{"compound": "tetragonal Mn4SeTe3", "space_group": "P4mm", "system": "+1% biaxial strain in (001), no Poisson relaxation", "method": "rev-vdW-DF2", "mean distance to the nearest neighbour [Å]": 2.594, "shortest distance from Te to its first shell of neighbours [Å]": 2.658, "longest distance from Te to its first shell of neighbours [Å]": 2.663}
{"compound": "rhombohedral HfZrO4 (HZO)", "space_group": "R-3m", "method": "GGA-PBE", "remark": "doubtful: it includes the strain energy of another functional's geometry", "energy of formation [eV per atom]": -3.44}
{"compound": "wurtzite gallium arsenide", "method": "GGA-PBE", "elastic Debye temperature [K]": 319.3, "measured": "GaAs (cubic, F-43m): Debye temperature = 344 K"}
{"compound": "tetragonal SnTaBa2O6", "space_group": "P4/mmm", "method": "SevenNet-0 (machine-learned potential)", "elastic constant C44 [GPa]": 59.84}
{"compound": "orthorhombic CoFeB2", "space_group": "Amm2", "method": "WC", "theoretical band gap [eV]": 0.00}
{"compound": "tetragonal AlInCu2Te4", "space_group": "I-4", "system": "uniaxial strain ∥ [110]: +2.4%", "method": "LDA", "hole mass (harmonic mean over directions) [m_e]": 0.130}
{"compound": "cubic In3Mg", "space_group": "Pm-3m", "method": "WC", "volume [Å³ per atom]": 24.0}
{"compound": "HfZrAs4", "space_group": "Pmn21", "system": "+3% biaxial strain in the (100) plane, other dimensions held", "method": "GGA-PBE", "theoretical band gap [eV]": 0.00}